Calculated properties

compound  symmetry  system  functional  remark  result
tetragonal RhPtCu6  P4/mmm, #123  -  rMS-RPBEl  -  density of states within about 0.4 eV of the Fermi level 0.699 states/eV per atom
monoclinic AgGeSiP3  Cm, #8  Fe(Ge), 16.7% Fe  WC  -  density of states within about 0.4 eV of the Fermi level 0.201 states/eV per atom; spin polarisation near the Fermi level -2.38 %; net spin moment of the cell 1.215 μB; largest spin moment on one atom 0.935 μB
orthorhombic Ca2CuO3  Immm, #71  In(Cu), 1 in 5  HISS  -  density of states within about 0.4 eV of the Fermi level 0.102 states/eV per atom
MgPt5P  P4/mmm  Ag substituting for Mg, 1 in 4  SOGGA  -  density of states within about 0.4 eV of the Fermi level 0.513 states/eV per atom
tetragonal Ta2CrPd9  P4/mmm, #123  neutral B(i), 24-atom cell  vdW-DF2  -  density of states within about 0.4 eV of the Fermi level 0.759 states/eV per atom; spin polarisation near the Fermi level 8.57 %; net spin moment of the cell 8.229 μB; largest spin moment on one atom 3.275 μB
tetragonal La2PdNi4Sb3  P-4m2, #115  -  TASK  -  density of states within about 0.4 eV of the Fermi level 0.609 states/eV per atom
ThCr2Si2-type NpCo2Si2  -  -  rVV10  not the ground state  density of states within about 0.4 eV of the Fermi level 1.416 states/eV per atom; spin polarisation near the Fermi level 55.58 %; largest spin moment on one atom 3.305 μB
SnGe  P-1  neutral Sn vacancy (site 2 of 3), 24-atom cell  HSE06 hybrid DFT  -  density of states within about 0.4 eV of the Fermi level 0.076 states/eV per atom
BaIrRhP2  I-4m2  -  HSE06 hybrid DFT  -  density of states within about 0.4 eV of the Fermi level 0.390 states/eV per atom
Heusler VNi2Ga  -  -  vdW-DF2  -  density of states within about 0.4 eV of the Fermi level 1.004 states/eV per atom
theta-Al2Cu  -  Sb(Al), 25% Sb  r2SCAN+SOC  -  density of states within about 0.4 eV of the Fermi level 0.291 states/eV per atom
Mn2Rh6B  Fm-3m  neutral B interstitial, 36-atom cell  GGA-PBEsol  -  density of states within about 0.4 eV of the Fermi level 0.965 states/eV per atom; spin polarisation near the Fermi level 43.70 %
Y5Ge3  P63/mcm  La substituting for Y (8-fold site), 1 in 20  GGA-PBEsol  -  density of states within about 0.4 eV of the Fermi level 0.652 states/eV per atom
trigonal Hf3CrAl3Ge2  P31m, #157  neutral V(Hf), 27-atom cell  AM05  -  density of states within about 0.4 eV of the Fermi level 0.504 states/eV per atom; spin polarisation near the Fermi level -22.51 %; net spin moment of the cell 3.071 μB; largest spin moment on one atom 1.989 μB
orthorhombic YZr5Zn6  Immm, #71  -  r2SCAN meta-GGA  -  density of states within about 0.4 eV of the Fermi level 0.648 states/eV per atom
cubic Zr6AuGa  Pm-3, #200  -  r2SCAN meta-GGA  -  density of states within about 0.4 eV of the Fermi level 0.859 states/eV per atom
monoclinic Ti2V2C3  C2/m, #12  -  DFT-LDA  -  density of states within about 0.4 eV of the Fermi level 0.447 states/eV per atom
tetragonal Ti2VAu  P4/mmm, #123  Ni(Au), 1 in 8  r2SCAN+rVV10  -  density of states within about 0.4 eV of the Fermi level 1.101 states/eV per atom
trigonal Nb4W3C3N4  P3m1, #156  Zr(W) (site 3 of 3), 8.33% Zr  HSE06 hybrid DFT  -  density of states within about 0.4 eV of the Fermi level 0.154 states/eV per atom
monoclinic CeNbO4  C2/c, #15  -  r2SCAN meta-GGA  -  density of states within about 0.4 eV of the Fermi level 0.187 states/eV per atom; spin polarisation near the Fermi level 86.00 %; largest spin moment on one atom 0.935 μB
Zr2PtGa2  P4/mbm  neutral Pt vacancy, 30-atom cell  HSE06 hybrid DFT  -  density of states within about 0.4 eV of the Fermi level 0.362 states/eV per atom
tetragonal MgNi2P2  I4/mmm, #139  Al(Ni), 1 in 10  DFT-LDA  -  density of states within about 0.4 eV of the Fermi level 0.335 states/eV per atom
orthorhombic Cu2GeSe3  Imm2  Sn substituting for Ge, 1 in 5  r2SCAN meta-GGA  -  density of states within about 0.4 eV of the Fermi level 0.161 states/eV per atom
triclinic Zr5N2  P-1, #2  -  GGA-PBEsol  -  density of states within about 0.4 eV of the Fermi level 0.710 states/eV per atom
triclinic MgAg8Sn2  P-1, #2  neutral C(i), 33-atom cell  HISS  -  density of states within about 0.4 eV of the Fermi level 0.230 states/eV per atom
Ta5NbRh2  P-4m2  -  r2SCAN+SOC  -  density of states within about 0.4 eV of the Fermi level 0.637 states/eV per atom
trigonal TiPt3Se8  P-3m1, #164  -  GFN1-xTB (tight binding)  doubtful: the average over energy may be far from the value at the Fermi level itself, and can even change the other way  density of states within about 0.4 eV of the Fermi level 0.709 states/eV per atom
monoclinic ZrTa5Mo6  C2/m, #12  neutral V(Mo) (14-fold site), 24-atom cell  r2SCAN meta-GGA  -  density of states within about 0.4 eV of the Fermi level 0.938 states/eV per atom
Y2Hf3Zn2  R3m  -  r2SCAN meta-GGA  -  density of states within about 0.4 eV of the Fermi level 0.646 states/eV per atom
Cu3Si  C2/m  Zn substituting for Si, 1 in 8  r2SCAN meta-GGA  -  density of states within about 0.4 eV of the Fermi level 0.276 states/eV per atom
orthorhombic YRh2Bi2  Pmmn, #59  neutral Bi(i), 30-atom cell  GGA-PBEsol  -  density of states within about 0.4 eV of the Fermi level 0.557 states/eV per atom
A15 Nb3Sn  Pm-3n, #223  -  r2SCAN+SOC  -  density of states within about 0.4 eV of the Fermi level 1.109 states/eV per atom